Simulation summary

## thermal ALD cycle Co(CO)3(NO) / purge / O3 / purge for Co on Co(0001), doses: 10 Pa for 2 s then 100 Pa for 10 s, with 5 s purges
a mean-field microkinetic model on RPBE//rev-vdW-DF2 (worse than guessing on published processes) results
remark: this model missed its lab check; the growth of metal is probably false, as such processes give oxides; the model has no sink for the precursor's carbon, so any that stays limits growth
bottom of the ALD process temperature window, scan of 50–400 °C: 200 °C

## thermal atomic layer deposition of Ir on Ir(100) from Ir(acac)(CO)2 and O3, with the metal precursor dosed first, doses: 10 Pa for 2 s then 100 Pa for 10 s, with 5 s purges, acac: acetylacetonate
a mean-field microkinetic model on optB88-vdW//rev-vdW-DF2 (worse than guessing on published processes) results
remark: this model missed its lab check; the model has no sink for the precursor's carbon, so any that stays limits growth
bottom of the ALD process temperature window, scan of 50–400 °C: 50 °C